Simulation summary

CHOH on Ir(211) in the presence of preadsorbed EtCp (1.6 ligands/nm²) (1.82 nm² cell) was studied in rev-vdW-DF2, where its minimum bond length from adsorbed-species carbon to surface iridium equals 2.08 Å, its r(C–H) within the adsorbate equals 1.10 Å, its r(C–O) within the adsorbate equals 1.37 Å and its r(O–H) within the adsorbate equals 0.99 Å.